First-principles data

crystal; space group; system; method; remark; result; measured
Nb2WMo; C2/m; -; r2SCAN meta-GGA; -; atomic volume 16.7 Å^3/atom; -
V2AuCu; P4/mmm; -; DFT-LDA; -; atomic volume 13.2 Å^3/atom; -
Ga2SbSe; R-3m; -; HSE06 hybrid DFT; -; atomic volume 22.0 Å^3/atom; -
MnCrB2; Amm2; in the WCrB2 lattice; PET-OMat-S (machine-learned potential); -; minimum optical phonon frequency ω_min at the Γ point (imaginary modes negative) 202.8 cm⁻¹; -
CdIn2SiO6; R-3; -; GGA-PBEsol; without LO-TO splitting; ω_max(Γ) 714 cm⁻¹; -
Sn5Ge4Si3; Cm; -; N12; -; formation enthalpy 0.16 eV atom⁻¹; -
Ba2SrCd2; P-3m1; -; HISS+SOC; -; atomic volume 44.3 Å^3/atom; -
MoRu3; Pmm2; -; PET-OMAD-S (machine-learned potential); -; atomic volume 13.8 Å^3/atom; -
InGaPBi; P3m1; on the lattice of InGaPSb; HSE06 hybrid DFT; -; theoretical band gap Eg 0.00 eV; -
BiCuOS; P4/nmm; -; GW (G0W0@r2SCAN); -; theoretical band gap Eg 1.00 eV; optical gap = 1.1 eV (powder, 298 K, approximate, optical absorption spectroscopy)
MnIn; Pm-3m; -; PBEsol+DMFT; not the ground state; "largest long-lived d-shell local moment in the paramagnetic state 3.274 μ_B; instantaneous d-shell moment (maximum over sites) 3.457 μ_B"; -
MgScIrGe; F-43m; -; DFT-LDA; -; theoretical band gap Eg 0.22 eV; -
InGaAl4Sb6; P3m1; -; r2SCAN0; -; theoretical band gap Eg 1.63 eV; -
Sr2MnO2F2; I4/mmm; in the Sr2CuO2F2 lattice; HSE06 hybrid DFT; doubtful: the cells may be in different spin or electronic states, so their differences needn't come from the stated change; minimum optical phonon frequency ω_min at the Γ point (imaginary modes negative) 126.7 cm⁻¹; -
Fe2Co; P-3m1; -3% (0001) biaxial strain; r2SCAN meta-GGA; -; relative change in the (0001) interplanar spacing 1.935 %; -
Ir4Fe; R-3m; -; PET-OMat-S (machine-learned potential); -; "G_VRH 175.0 GPa; polycrystalline Young's modulus (Hill) 426.5 GPa; single-crystal elastic constant C11 523.8 GPa; single-crystal elastic constant C12 126.5 GPa; single-crystal elastic constant C13 108.7 GPa; single-crystal elastic constant C33 534.5 GPa"; -